{"compound": "Ni", "space_group": "Fm-3m", "system": "interstitial bromine, FM, alternative low-energy site, Br with 7 Ni neighbors, 1.52 Å from the closest perfect-lattice Ni position", "method": "RPBE", "remark": "rough, from a coarse k-mesh", "relaxation volume [Å³]": 28.1}
{"compound": "2H-AlN", "system": "osmium substitutional on aluminum, net spin moment: 0 μB for charge +1, 1 μB for charge 0", "method": "HISS", "remark": "such barriers missed their lab check, and real ones can be far lower", "Marcus capture barrier (electron capture at charge +1) [eV]": 1.41, "classical capture barrier from the configuration-coordinate curves (hole capture at charge 0) [eV]": 2.48, "Marcus capture barrier (hole capture at charge 0) [eV]": 2.21}
{"compound": "HfO2", "space_group": "Pca21", "system": "Ti on Hf's site next to Zr on Hf's site, charge -2, spin 1, about C1 symmetry, nucleus: Hf with 7 O at 2.06 to 2.23 Å, 3.38 Å from the atom with the most spin", "method": "DD-PBE0 on HSE06 geometries", "remark": "the electron may be partly the host's own", "net spin on the atom (in its Voronoi cell) [electrons]": 0.010}
{"compound": "CF3C(O)CO* fragmentation step giving CF3CO* + CO* on an Ir(100) slab", "method": "harmonic transition-state theory on r²SCAN+rVV10//rev-vdW-DF2", "remark": "the same calculation in rev-vdW-DF2 missed its lab check on barriers", "log10 of the forward rate constant in s⁻¹ (200 °C)": 11.6, "log10 of the forward rate constant in s⁻¹ (300 °C)": 11.9, "log10 of the forward rate constant in s⁻¹ (400 °C)": 12.2, "log10 of the backward rate constant in s⁻¹ (300 °C, per site at unit coverages)": -4.2}
{"compound": "reaction cyclo[CH(Si)CHCHCHCH]* → (Cp)* + Si* on Si-terminated HfSi(210) (axes b < c < a)", "method": "rev-vdW-DF2", "remark": "the barrier may be too low, as DFT didn't follow the whole path", "Si-C distance in the transition state (breaking bond) [Å]": 2.39, "magnitude of the transition state's imaginary frequency (rigid slab) [cm-1]": 41, "net Bader charge on the adsorbate in the transition state [e]": -0.57, "zero-point correction to the forward barrier [eV]": -0.02}
{"compound": "a regular Si-N bond near the interface of Si3N4 on the polar faces of Al0.25Ga0.75N", "system": "1.1 Å into the amorphous Si3N4 from interface 2, the N face, (000-1), of Al0.25Ga0.75N against Si3N4, total charge 0, reaction: Si-N + H2 → Si-H + H-N", "method": "r2SCAN meta-GGA", "remark": "one path at one site in one model; the bonds that change differ from those named; not checked against measurements", "energy of the initial state relative to the neutral site alone and H2 in the gas [eV]": 0.14, "energy of the transition state relative to the neutral site alone and H2 in the gas [eV]": 2.50, "energy of the final state relative to the neutral site alone and H2 in the gas [eV]": 0.32}
{"compound": "non-crystalline In–Ga–Zn oxide with [In]:[Ga]:[Zn] = 3:1:1", "system": "In atom (bonded to 5 O; 3.66 Å from the defect) at an O vacancy with one H 3.4 Å away (charge -1; as H on metal; the missing O was bonded to 2 In, 1 Ga and 1 Zn; the metals nearest to the vacant site are In at 1.9 Å, In at 1.9 Å, In at 2.5 Å, Zn at 2.5 Å and Ga at 3.3 Å)", "method": "HSE06 on r²SCAN geometries", "remark": "such values missed their lab check, which had only other elements; a learned potential made the glass; metals trap two of the electrons, and in HSE06 such forms are almost never as stable as charge +1", "quadrupole coupling C_Q of ¹¹⁵In [MHz]": 337}
{"compound": "amorphous InGaZnO4 quenched at 3 K/ps", "system": "Zn atom (bonded to 4 O at 1.89 to 2.11 Å), undefected host, quenched structure no. 6", "method": "HSE06 on r²SCAN geometries", "remark": "such values missed their lab check; a learned potential made the glass; the sign means little, as η is near 1", "quadrupole coupling C_Q of ⁶⁷Zn [MHz]": -28.2}
{"compound": "Na/Y co-substituted wurtzite ZnO with cation-site fractions of 8.33% Na and 8.33% Y", "system": "zero external stress, single Zn40Na4Y4O48 SQS cell, concerted ferroelectric switching via layered hexagonal geometry", "method": "r²SCAN+rVV10", "remark": "not checked against measurements", "switching barrier [meV per formula unit]": 61.0, "energy of the reversed state relative to the start, with the dopants left in place [meV per formula unit]": 0.9, "spontaneous polarization (half the charge switched along c) [μC/cm²]": 72.7}
{"compound": "aqueous-phase reaction [TiO(H2O)5]²⁺ + C2H6O2 → [TiO(C2H6O2)(H2O)3]²⁺ + 2 H2O", "system": "ligand, in any protonation state: ethylene glycol", "method": "r²SCAN-D4/SMD//B3LYP-D4 with no outer waters", "remark": "not checked against measurements, and ωB97M-V/SMD's mean absolute error on binding constants is 9.3 log units", "log10 of the equilibrium constant at 25 °C": 0.8}
{"compound": "adsorbate-free buckled-dimer Si(100)-p(2×2) surface", "system": "one impact of a neutral 25 eV Xe atom, impact along the surface normal, target point offset 0.1 Å from the highest Si, initial lateral distances 0.10 Å to top Si and 1.82 Å to subsurface Si (1.4 Å deep), substrate temperature 0 K, depths referenced to the highest host atom, positive inward", "method": "r²SCAN molecular dynamics", "remark": "one trajectory, not a mean", "kinetic energy of the slab (at 551.4 fs) [eV]": 4.81, "kinetic energy of the slab (at 593.4 fs) [eV]": 4.83}
{"compound": "layered hexagonal (held flat) AlN with Zn on 8.33% of the cation sites and Ti on 8.33% of the cation sites", "system": "clamped to the wurtzite phase's (0001) plane at +2% biaxial strain, one quasi-random Al40Zn4Ti4N48 cell", "method": "DFT-LDA", "remark": "not checked against measurements", "energy relative to the wurtzite film [meV per formula unit]": 188.8}
{"compound": "exit-channel complex of the gas-phase GeCl4 + In(CH3)3 → GeCl3CH3 + In(CH3)2Cl ligand exchange", "system": "spin singlet", "method": "PW6B95-D3(BJ)//ωB97X-D3(BJ)", "remark": "not checked against measurements", "enthalpy at 298 K relative to the separated reactants [kJ/mol]": -148.4}
{"compound": "AlTi2N", "space_group": "P6_3/mmc", "system": "tin diffusion by exchange with a vacancy, Al-site substitutional–vacancy pair, vacancy also on the Al site", "method": "PBEsol on r²SCAN geometries", "remark": "the same calculation in r2SCAN missed its lab check; diffusion in real samples may be far faster", "activation energy of diffusion with equilibrium vacancies (against bulk Al) [eV]": 3.66}
{"compound": "reaction Zr(N(CH3)2)(Cp)* → Zr(Cp)* + N(CH3)2* on Al-terminated D023-ZrAl3(110)", "method": "r²SCAN+rVV10//rev-vdW-DF2", "remark": "the same calculation in rev-vdW-DF2 missed its lab check; the barrier may be too low, as DFT didn't follow the whole path", "activation barrier from the adsorbed reactant [eV]": 1.15}
{"compound": "ferroelectric Pca2_1 Hf0.5Zr0.5O2(001) film sandwiched between Mo(110) electrodes under short-circuit conditions", "system": "8 cation planes thick, ordered alloy, bcc Mo strained to fit the film, single domain, polarization counted from cubic fluorite, with Ge in place of all the outermost cations at its top interface, polarized away from the top interface", "method": "PBEsol on r²SCAN+rVV10 geometries", "remark": "the same calculation in HSE06 missed its lab check; an interface reacted; the film became distorted at an interface", "electron barrier (interface that the polarization points away from) [eV]": 2.38, "electron barrier (interface that the polarization points toward) [eV]": 1.23, "hole barrier (interface that the polarization points away from) [eV]": 1.69, "hole barrier (interface that the polarization points toward) [eV]": 2.84}
{"compound": "ferroelectric LiTaO3", "space_group": "R3c", "system": "Nb on Li's site", "method": "r2SCAN meta-GGA", "distance from the Nb atom to its nearest neighbour, O (charge -2) [Å]": 2.21, "displacement of the Nb atom from the lattice site (charge -2) [Å]": 0.40}
{"compound": "reaction H2O* + O* → 2 OH* on Si-terminated NbSi2(10-12) precovered with 13.7 O per nm²", "system": "slab cell with a surface area of 1.53 nm²", "method": "optB88-vdW//rev-vdW-DF2", "remark": "not checked against measurements; the surface itself rearranges; the layer rearranges into a lower form than its reference; the layer rearranges into a higher form than its reference, and a lower one may exist; the layer has a lower arrangement that the search missed; may include a further rebuilding of the surface", "reaction energy (each species adsorbed separately) [eV]": -2.98}
{"compound": "hydroxylated wurtzite ZnO(10-10) with 3.0 terminal OH, 3.0 bridging OH and 3.0 H2O per nm²", "system": "reaction O-H* + Si2Cl6 → O-Si(SiCl3)Cl2* + HCl (first ligand exchange; SiCl3 = trichlorosilyl), in-plane supercell area 1.34 nm²", "method": "r²SCAN+rVV10", "remark": "not checked against measurements", "reaction energy (from the separated reactants to the separated products) [eV]": -0.91, "reaction energy (from the separated reactants to the adsorbed products, before desorption) [eV]": -1.15, "desorption energy of the gaseous product [eV]": 0.24}
{"compound": "amorphous oxide of Ga and Zn in the atomic ratio 2:1", "system": "Ga atom (bonded to 4 O and 1 H; to 4 O without the defect; 1.82 Å from the defect) at an O vacancy with one H 2.3 Å away (charge -1; as H on metal; the missing O was bonded to 2 Ga and 1 Zn; the metals nearest to the vacant site are Zn at 1.2 Å, Ga at 1.7 Å, Ga at 2.5 Å, Ga at 3.0 Å and Ga at 3.1 Å)", "method": "r2SCAN meta-GGA", "remark": "such values missed their lab check; a learned potential made the glass; metals trap two of the electrons", "quadrupole coupling C_Q of ⁷¹Ga [MHz]": -5.3, "field-gradient asymmetry η": 0.30}
{"compound": "non-crystalline In–Ga–Zn oxide with [In]:[Ga]:[Zn] = 2:3:1", "system": "In atom (neighbours O at 2.04, 2.09, 2.17, 2.21 and 2.27 Å; nearest metal Ga at 3.09 Å), undefected host, quenched structure no. 6", "method": "r2SCAN meta-GGA", "remark": "not checked against measurements; a learned potential made the glass", "initial-state In 1s binding-energy shift (relative to its element's mean in the defect-free film) [eV]": -0.01}
{"compound": "AlSc", "space_group": "Pm-3m", "system": "copper diffusion by exchange with a vacancy, Al-site substitutional–vacancy pair, vacancy also on the Al site", "method": "PBEsol on r²SCAN geometries", "remark": "the same calculation in r2SCAN missed its lab check; the whole cell distorts, so it may depend on the cell's size", "activation energy of diffusion at a fixed vacancy concentration [eV]": 2.64}
{"compound": "SiH2I2* → SiHI2* + H* on Co/Si-terminated CoSi(100) with 1.9 (Cp) per nm² already adsorbed", "system": "slab cell with a surface area of 1.56 nm²", "method": "RPBE//rev-vdW-DF2", "remark": "the clean surface's cell may differ in width; the clean surface's value is doubtful", "energy of the transition state less that on the clean surface, both relative to the gas [eV]": -0.05}
{"compound": "cubic diamond (C)", "system": "substitutional scandium, net spin moment: 0 μB for charge +1, 1 μB for charge 0", "method": "HSE06 hybrid DFT", "remark": "the spin is unsure; may be a broken-symmetry spin state; such values missed their lab check", "relaxation energy (charge +1, from the geometry of charge 0) [eV]": 0.13, "Huang Rhys factor (charge +1, from the geometry of charge 0)": 3.8, "effective phonon energy (charge +1, along the +1/0 configuration coordinate) [meV]": 34, "relaxation energy (charge 0, from the geometry of charge +1) [eV]": 0.12, "Huang Rhys factor (charge 0, from the geometry of charge +1)": 3.7, "effective phonon energy (charge 0, along the +1/0 configuration coordinate) [meV]": 33}
{"compound": "Au monomer on Ag(110)", "method": "transition-state theory on RPBE with r²SCAN+rVV10's prefactor", "remark": "the same calculation in r2SCAN+rVV10 missed its lab check on barriers", "rate per path of hopping in the second easiest direction (25 °C) [s⁻¹]": 2.3, "rate per path of hopping in the second easiest direction (100 °C) [s⁻¹]": 580, "rate per path of hopping in the second easiest direction (250 °C) [s⁻¹]": 310000, "rate per path of hopping in the second easiest direction (400 °C) [s⁻¹]": 1e+07}
{"compound": "one Ar atom on free-standing graphene with a Stone-Thrower-Wales defect", "system": "at the TS for diffusion through the layer", "method": "r²SCAN+rVV10", "remark": "bonds of the sheet break open", "deformation energy of the sheet [eV]": 8.93, "net spin moment [μB]": 0.00}
{"compound": "sinoite (Si2N2O)", "system": "scandium substitutional on silicon, charge -1, atom: O with 1 Si at 1.59 Å and 1 Sc at 1.91 Å, 1.9 Å from the defect", "method": "r²SCAN ΔSCF", "remark": "such values missed their lab check", "core-level O 1s binding-energy shift (relative to the perfect crystal) [eV]": -2.24, "initial-state part of the O 1s shift (relative to the perfect crystal) [eV]": -1.82, "final-state (screening) part of the O 1s shift (relative to the perfect crystal) [eV]": -0.42}
{"compound": "compacted SiO2 glass", "system": "reaction Si-O + NH3 → Si-NH2 + H-O of one molecule with one Si-O bond, single 1.65 Å bond picked for low TS energy, attacked Si 4-fold coordinated by O, leaving O 2-fold coordinated by Si, bond angle at that O 123°", "method": "rev-vdW-DF2 on r²SCAN+rVV10 geometries", "remark": "barely checked against measurements; the glass is a bond-switching model; probably about 0.2 eV too low, to judge by coupled cluster on molecules", "transition-state energy (relative to the free gas and the empty glass) [eV]": 0.41, "activation barrier (from the molecule's lowest state beside the bond) [eV]": 0.85}
{"compound": "HfZrO4", "space_group": "Pc", "system": "Al on Hf's site next to N on O's site, polar orthorhombic phase, Hf and Zr in alternate (001) planes, charge -1, spin 1/2, on the O site with 2 Hf and 1 Zr at a mean 2.11 Å, about C1 symmetry, nucleus: Zr with 6 O at 2.01 to 2.34 Å and 1 N at 2.25 Å, 2.25 Å from the atom with the most spin", "method": "PBEsol on HSE06 geometries", "remark": "this charge is never the stable one; the isotropic part is numerically unsure by about 3 MHz; the isotropic part lacks core polarization", "isotropic ⁹¹Zr hyperfine coupling a [MHz]": 5.87}
{"compound": "non-crystalline In–Ga–Zn oxide with [In]:[Ga]:[Zn] = 3:2:1", "system": "O atom (bonded to 2 In, 1 Ga and 1 Zn; 3.40 Å from the defect) at interstitial H (charge -1; as H on metal; nearest metals Ga at 1.7 Å, Zn at 1.7 Å, Ga at 2.4 Å, In at 2.9 Å and In at 2.9 Å)", "method": "HSE06 on r²SCAN geometries", "remark": "such values missed their lab check; a learned potential made the glass; usually not the lowest form at this charge", "quadrupole coupling C_Q of ¹⁷O [MHz]": -4.13}
{"compound": "gas-phase dissociative ionization e⁻ + NbEtCl4 → NbCl4⁺ + C2H5 + 2 e⁻", "method": "CCSD(T)//ωB97X-D3(BJ)", "remark": "not checked against measurements; some of this molecule's thresholds have a large triples correction", "thermochemical threshold energy at 0 K [eV]": 9.38}
{"compound": "wurtzite GaN", "space_group": "P6_3mc", "system": "defect pair of a beryllium substitutional on gallium and a calcium substitutional on gallium, net spin moment: 1 μB for charge -1, 0 μB for charge -2", "method": "HSE06 hybrid DFT", "remark": "the pair isn't bound at some charges; from an extrapolated curve; such barriers missed their lab check, and real ones can be far lower", "classical capture barrier from the configuration-coordinate curves (hole capture at charge -2) [eV]": 0.30}